## FeLaN$_2$ [#122]
DFT-r2SCAN results
largest atomic moment: 3.22 μB
magnetisation: 0.00 T
lead of parallel spins over the best other order: -491 meV per magnetic atom

## IrCo [#123]
DFT-r2SCAN results
largest atomic moment: 1.99 μB
magnetisation: 0.00 T
size of the spin polarisation at Fermi level: 0.00 %
lead of parallel spins over the best other order: -66 meV per magnetic atom